Computed values

Crystal & Space group & System & Theory & Result \\
\hline
V6Pd2CuAu & Amm2 & -3% uniaxial strain along [001] & DFT-PBEsol & density of states within about 0.2 eV of the Fermi energy 0.858 states/eV per atom; E$_{strain}$ 3.043 meV atom⁻¹; axial stress under uniaxial loading (tensile positive) -2.763 GPa \\
RuPtAl$_{2}$ & P4/mmm, No. 123 & - & mTASK & density of states within about 0.2 eV of the Fermi energy 0.127 states/eV per atom \\